DFT results

| compound | space group | case | functional | remark | surface energy [J/m2] |
|---|---|---|---|---|---|
| Ru2Si(100) surface | C2/m | 14.6 Å film | r2SCAN meta-GGA | - | 2.8 |
| BaAgCuSb2 | P4/nmm | (100) surface, 4.7 Å film | TM | doubtful: it includes the strain energy of another functional's geometry | 0.8 |
| Cr8Rh(101) surface | I4/mmm | 8.1 Å film | HISS | doubtful: it includes the strain energy of another functional's geometry | 3.4 |
| BaMgBiH | P4/nmm | (101) surface, 8.4 Å film | PET-OMAD-S (machine-learned potential) | - | 0.5 |